| formula | symmetry | case | theory | remark | result |
|---|---|---|---|---|---|
| rutile TiO2 | P42/mnm | Al on Ti's site next to a vacancy of O, charge +2, spin 1/2, about C1 symmetry, nucleus: O with 2 Ti at 1.89 to 2.07 Å and 1 Al at 1.90 Å, 2.57 Å from the atom with the most spin | r2SCAN on HSE06 geometries | in a test radical the isotropic part was over 25% off the all-electron value | ¹⁷O hyperfine coupling (A<sub>xx</sub> + A<sub>yy</sub> + A<sub>zz</sub>)/3 -10.1 MHz; electron–nuclear dipolar coupling constant T for ¹⁷O (A∥ = A<sub>iso</sub> + 2T) -8.58 MHz |
| wurtzite ZnO | P63mc | Pt on Zn's site, charge +1, spin 1/2, about Cs symmetry, nucleus: O with 3 Zn at 1.93 to 2.03 Å and 1 Pt at 2.03 Å, 2.03 Å from the atom with the most spin, mean of 2 alike | r2SCAN on HSE06 geometries | in a test radical the isotropic part was over 25% off the all-electron value | ¹⁷O hyperfine coupling (A<sub>xx</sub> + A<sub>yy</sub> + A<sub>zz</sub>)/3 -9.31 MHz; electron–nuclear dipolar coupling constant T for ¹⁷O (A∥ = A<sub>iso</sub> + 2T) -8.52 MHz |
| monoclinic zirconium dioxide | - | oxygen vacancy, charge +1, spin 1/2, on the O site with 3 Zr at a mean 2.09 Å, about C1 symmetry, nucleus: O with 3 Zr at 2.06 to 2.12 Å, 3.63 Å from the atom with the most spin | PBEsol on HSE06 geometries | - | ¹⁷O hyperfine coupling (A<sub>xx</sub> + A<sub>yy</sub> + A<sub>zz</sub>)/3 -6.77 MHz; electron–nuclear dipolar coupling constant T for ¹⁷O (A∥ = A<sub>iso</sub> + 2T) -2.35 MHz; quadrupolar coupling constant χ of oxygen-17 0.78 MHz; local spin population from Voronoi analysis 0.039 electrons |
| HfO2 | Pca21 | interstitial O, charge +1, spin 1/2, about C1 symmetry, nucleus: O with 1 O at 1.32 Å and 2 Hf at 2.14 to 2.19 Å, part of the defect and with the most spin | HSE06 hybrid DFT | this charge is never the stable one; the electron may be partly the host's own | ¹⁷O hyperfine coupling (A<sub>xx</sub> + A<sub>yy</sub> + A<sub>zz</sub>)/3 -44.3 MHz; electron–nuclear dipolar coupling constant T for ¹⁷O (A∥ = A<sub>iso</sub> + 2T) -89.9 MHz; local spin population from Voronoi analysis 0.493 electrons; N<sub>s</sub>↑ − N<sub>s</sub>↓ in the atom's PAW sphere 0.008 electrons; N<sub>p</sub>↑ − N<sub>p</sub>↓ in the atom's PAW sphere 0.428 electrons |
| rutile germania | #136 | germanium vacancy, charge 0, spin 1, about Cs symmetry, nucleus: O with 1 O at 1.23 Å, part of the defect and with the most spin | DD-PBE0 on HSE06 geometries | a lower, rearranged state exists; the state is in doubt; the ground state is unsure | ¹⁷O hyperfine coupling (A<sub>xx</sub> + A<sub>yy</sub> + A<sub>zz</sub>)/3 -55.8 MHz; electron–nuclear dipolar coupling constant T for ¹⁷O (A∥ = A<sub>iso</sub> + 2T) 58.3 MHz; quadrupolar coupling constant χ of oxygen-17 -7.64 MHz; local spin population from Voronoi analysis 1.209 electrons |
| zircon-type hafnium orthosilicate | - | defect pair of a hydrogen interstitial defect and the oxygen vacancy, charge -2, spin 1/2, about C1 symmetry, nucleus: O with 1 Si at 1.62 Å and 2 Hf at 2.17 to 2.19 Å, 3.7 Å from the atom with the most spin | DD-PBE0 on HSE06 geometries | - | ¹⁷O hyperfine coupling (A<sub>xx</sub> + A<sub>yy</sub> + A<sub>zz</sub>)/3 -11.5 MHz; electron–nuclear dipolar coupling constant T for ¹⁷O (A∥ = A<sub>iso</sub> + 2T) -2.56 MHz; quadrupolar coupling constant χ of oxygen-17 -2.88 MHz; local spin population from Voronoi analysis 0.044 electrons |
| α-quartz silicon dioxide | - | defect pair of a hydrogen interstitial defect and a carbon atom occupying an oxygen lattice site, charge 0, spin 1/2, about C1 symmetry, nucleus: O with 2 Si at 1.60 to 1.62 Å, 2.75 Å from the atom with the most spin | PBEsol on HSE06 geometries | - | ¹⁷O hyperfine coupling (A<sub>xx</sub> + A<sub>yy</sub> + A<sub>zz</sub>)/3 -10.3 MHz; electron–nuclear dipolar coupling constant T for ¹⁷O (A∥ = A<sub>iso</sub> + 2T) -3.92 MHz; quadrupolar coupling constant χ of oxygen-17 -4.73 MHz; local spin population from Voronoi analysis 0.025 electrons |
| sapphire (aluminum oxide) | - | defect pair of a hydrogen interstitial defect and a fluorine atom occupying an oxygen lattice site, charge -1, spin 1/2, about C1 symmetry, nucleus: O with 4 Al at 1.84 to 2.13 Å, 2.13 Å from the atom with the most spin | HSE06 hybrid DFT | this charge is never the stable one | ¹⁷O hyperfine coupling (A<sub>xx</sub> + A<sub>yy</sub> + A<sub>zz</sub>)/3 -80.5 MHz; electron–nuclear dipolar coupling constant T for ¹⁷O (A∥ = A<sub>iso</sub> + 2T) -6.11 MHz; quadrupolar coupling constant χ of oxygen-17 2.55 MHz; η<sub>EFG</sub> 0.69; local spin population from Voronoi analysis 0.055 electrons; N<sub>s</sub>↑ − N<sub>s</sub>↓ in the atom's PAW sphere 0.008 electrons |
| monoclinic gallium(III) oxide | - | oxygen vacancy, charge +1, spin 1/2, on the O site with 3 Ga at a mean 1.91 Å, about Cs symmetry, nucleus: O with 3 Ga at 1.84 to 1.96 Å, 3.55 Å from the atom with the most spin, mean of 2 alike | HSE06 hybrid DFT | this charge is never the stable one | ¹⁷O hyperfine coupling (A<sub>xx</sub> + A<sub>yy</sub> + A<sub>zz</sub>)/3 -11.3 MHz; electron–nuclear dipolar coupling constant T for ¹⁷O (A∥ = A<sub>iso</sub> + 2T) -1.90 MHz; quadrupolar coupling constant χ of oxygen-17 5.73 MHz; η<sub>EFG</sub> 0.32; local spin population from Voronoi analysis 0.015 electrons; N<sub>s</sub>↑ − N<sub>s</sub>↓ in the atom's PAW sphere 0.001 electrons |
| bixbyite indium(III) oxide | #206 | defect pair of the indium vacancy and a gallium atom occupying an indium lattice site, charge 0, spin 1/2, on the In site with 6 O at a mean 2.19 Å and the In site with 6 O at a mean 2.19 Å, about C1 symmetry, nucleus: O with 1 O at 1.31 Å and 2 In at 2.44 to 2.47 Å, 1.31 Å from the atom with the most spin | DD-PBE0 on HSE06 geometries | - | ¹⁷O hyperfine coupling (A<sub>xx</sub> + A<sub>yy</sub> + A<sub>zz</sub>)/3 -45.7 MHz; electron–nuclear dipolar coupling constant T for ¹⁷O (A∥ = A<sub>iso</sub> + 2T) -81.3 MHz; local spin population from Voronoi analysis 0.462 electrons |
| IGZO | #10 | nitrogen atom occupying an oxygen lattice site, Ga and Zn ordered in rows, charge +1, spin 1, on the O site with 2 Ga and 2 Zn at a mean 1.99 Å, about Cs symmetry, nucleus: O with 2 Ga at 1.88 to 1.94 Å and 1 Zn at 2.05 Å, 2.83 Å from the atom with the most spin, mean of 2 alike | r2SCAN on HSE06 geometries | this charge is never the stable one; in a test radical the isotropic part was over 25% off the all-electron value | ¹⁷O hyperfine coupling (A<sub>xx</sub> + A<sub>yy</sub> + A<sub>zz</sub>)/3 -7.21 MHz; electron–nuclear dipolar coupling constant T for ¹⁷O (A∥ = A<sub>iso</sub> + 2T) -5.47 MHz |
| rutile SnO2 | P42/mnm | Fe on Sn's site, charge -1, spin 5/2, about D2h symmetry, nucleus: O with 2 Sn at 2.04 Å and 1 Fe at 2.05 Å, 2.05 Å from the atom with the most spin, mean of 2 alike | PBEsol on HSE06 geometries | - | ¹⁷O hyperfine coupling (A<sub>xx</sub> + A<sub>yy</sub> + A<sub>zz</sub>)/3 -16.3 MHz; electron–nuclear dipolar coupling constant T for ¹⁷O (A∥ = A<sub>iso</sub> + 2T) -1.61 MHz; quadrupolar coupling constant χ of oxygen-17 5.92 MHz; local spin population from Voronoi analysis 0.102 electrons |